Simulation summary

PBE predicts that lead tin hafnium oxide (Pb2SnHfO6) (R3m) has a density of 9.276 g/cm³, a mean distance to the nearest neighbour of 2.138 Å, a lattice constant a of 5.862 Å and a lattice constant c of 14.57 Å.
PBE+D3(BJ) gives HfTiS2Se2 (P3m1) a density of 5.858 g/cm³, a mean distance to the nearest neighbour of 2.521 Å, a lattice constant a of 3.552 Å, a lattice constant c of 11.63 Å and a mean distance from the Ti site to its 6 nearest neighbours of 2.507 Å.
PBE predicts that InBi (F-43m) (-2.4% biaxial strain in the (110) plane) has a density of 6.859 g/cm³, a mean distance to the nearest neighbour of 2.933 Å, a shortest distance from In to its first shell of neighbours of 2.933 Å, a longest distance from In to its first shell of neighbours of 2.954 Å and a strain normal to the (110) plane of 2.193 %.
r2SCAN predicts that KCO2 (C2/m) has a density of 2.292 g/cm³, a mean distance to the nearest neighbour of 1.630 Å, a lattice constant a of 10.06 Å, a lattice constant b of 5.595 Å, a lattice constant c of 4.278 Å and a β of the conventional cell of 90.04 °.